First-principles data

Q: What does DFT (r2SCAN) give for yttrium incorporated on the silicon sublattice (YSi) in 4H-SiC (lowest-energy structure taken separately for each charge) (remark: the spin is unsure; not checked against measurements)?
A: The lowest principal value of the elastic dipole (positive if it expands the crystal) (charge +1, Fermi level at the valence band top) is 13.1 eV, the middle principal value of the elastic dipole (positive if it expands the crystal) (charge +1, Fermi level at the valence band top) is 22.9 eV and the highest principal value of the elastic dipole (positive if it expands the crystal) (charge +1, Fermi level at the valence band top) is 23.1 eV.

Task: estimate the rev-vdW-DF2 result for SiH2N(CH3)2 adsorbed on Si-terminated MnP-type RhSi(011) (axes b < a < c).
Answer: longest Si-H bond length within the adsorbate 1.59 Å

Q: What does DFT (r2SCAN) give for an O atom (bonded to 1 In and 3 Zn at 1.94 to 2.06 Å) in amorphous In-Ga-Zn-O (In:Ga:Zn = 1:1:2) (quenched, defect-free, sample ID 3) (remark: such values missed their lab check; a learned potential made the glass; the sign means little, as η is near 1)?
A: The quadrupole coupling C_Q of ¹⁷O is 2.54 MHz and the field-gradient asymmetry η is 0.90.

Task: estimate the transition-state theory on rev-vdW-DF2//r2SCAN+rVV10 result for H2 adsorbed on amorphous Si3N4 with 4.3 NH2 and 4.3 NH per nm², carrying the product of N-H* + Mo(NtBu)2(NMe2)2 → N-Mo(NtBu)2(NMe2)* + HNMe2 (2.33 nm² slab cell, gas phase at 10 Pa) (remark: not checked against measurements; one patch of a glass that a learned potential made; the slab has a lower form).
Answer: log10 of the equilibrium fractional coverage by the intact molecule, ignoring reactions (250 °C) -7.7

Task: estimate the rev-vdW-DF2 result for the dissociation of cyclo[CH2CH2CH2CHCHCH]* into chd* and H* on the Ir(111) surface (chd: 1,3-cyclohexadiene) (remark: not checked against measurements).
Answer: reaction energy (each species adsorbed separately) -0.27 eV

Q: What does HSE06 on r2SCAN geometries give for an In atom (bonded to 5 O; 3.36 Å from the defect) at an O vacancy (charge +2; the missing O was bonded to 3 In and 1 Ga; nearest metals In at 2.2 Å, In at 2.3 Å, Ga at 2.3 Å, In at 2.7 Å and In at 3.4 Å) in InGaZnO4 quenched into the amorphous state at 270 K ps⁻¹ (remark: such values missed their lab check, which had only other elements; a learned potential made the glass; the structure isn't a minimum in HSE06; the sign means little, as η is near 1)?
A: The quadrupole coupling C_Q of ¹¹⁵In is -266 MHz.

Task: estimate the r2SCAN ΔSCF on r2SCAN+rVV10 geometries result for an N atom (in C3H10N, which has no bond to the surface; bonded to 2 H and 2 C; donating 2 H bonds to O) of reacted HNEtMe (turned into C3H10N (with H from the slab, with no bond to the surface)) on OH-terminated amorphous SiO2 (4.1 OH nm⁻²) (adsorbed at an areal density of 0.69/nm²) (remark: not checked against measurements; one small patch, and a learned potential made the glass; the surface is metastable, as it has a lower form; other products may be lower).
Answer: core-level N 1s binding-energy shift (relative to N bonded to H and 2 C in gaseous HNEtMe) 2.14 eV, initial-state part of the N 1s shift (relative to N bonded to H and 2 C in gaseous HNEtMe) 3.01 eV and final-state (screening) part of the N 1s shift (relative to N bonded to H and 2 C in gaseous HNEtMe) -0.87 eV

Task: estimate the DFT (PBEsol) result for tetragonal P42/nmc ZrO2 with Y substituting 3.12% of the cation sites and F substituting 1.56% of the anion sites (σ = 0, single SQS configuration, Zr31YO63F) (remark: the same calculation in r2SCAN+rVV10 missed its lab check).
Answer: mean static permittivity (at fixed strain) 51.7, lowest principal static permittivity (at fixed strain) 19.8, middle principal static permittivity (at fixed strain) 65.2 and highest principal static permittivity (at fixed strain) 70.1

Task: estimate the RPBE on r2SCAN+rVV10 geometries result for a shorted metal-ferroelectric-metal structure of Pca2_1 Hf0.5Zr0.5O2(001) with Mo(110) as top and bottom electrodes (8 cation planes thick, ordered alloy, bcc Mo strained to fit the film, abrupt single-domain model, polarization counted from cubic fluorite, with 1/2 O removed and 1/2 F added for each outermost cation at its top interface, polarized toward the top interface) (remark: the same calculation in HSE06 missed its lab check).
Answer: electron barrier (interface that the polarization points away from) 1.47 eV, electron barrier (interface that the polarization points toward) 1.34 eV, hole barrier (interface that the polarization points away from) 2.68 eV and hole barrier (interface that the polarization points toward) 2.82 eV

Task: estimate the rev-vdW-DF2 result for the reaction Cu(P(CH3)3)(acac)* → Cu(acac)* + P(CH3)3* on Al-terminated θ-CuAl2(001) (acac: acetylacetonate) (remark: this method missed its lab check; the barrier may be far too high, as the path may not begin at the reactant's lowest pose).
Answer: energy of the transition state relative to the gas-phase reactant -3.05 eV

Q: What does rev-vdW-DF2 give for H atom transfer from adsorbed CH2OH to the Al-terminated Al3Ti(110) surface, leaving CHOH* (remark: this method missed its lab check)?
A: The activation barrier from the adsorbed reactant is 1.01 eV.

Q: What does DLPNO-CCSD(T)/CBS//B3LYP-D4 plus ωB97M-V/SMD solvation give for HF-induced Si–O scission of Si(NH2)(OH)2-OSiH3 (SiON cluster model) in water (3 additional explicit water molecules, 1 M etchant, associative mechanism) (remark: this method missed its lab check)?
A: The Gibbs energy of the third intermediate relative to the separated reactants (adduct, 25 °C) is 23.3 kJ/mol, the Gibbs energy of the fourth transition state relative to the separated reactants (Si-O breaks, 25 °C) is 26.3 kJ/mol and the Gibbs energy of the product complex relative to the separated reactants (25 °C) is -29.0 kJ/mol.